DFT results

Task: estimate the PBEsol result for La2FeAlO6 (space group P4/mmm) (at 20 GPa).
Answer: a 3.669 angstrom, c 7.390 angstrom, theoretical density 7.620 g/cm3, mean NN distance 1.986 angstrom, distance from aluminum to the closest atom in its first coordination shell 1.831 angstrom and d_max from Al to its first coordination shell 1.835 angstrom